Calculated properties

When cesium potassium cadmium oxide (CsKCdO$_2$) (C2/c) is calculated with r²SCAN, the energy of formation is -1.27 eV per atom.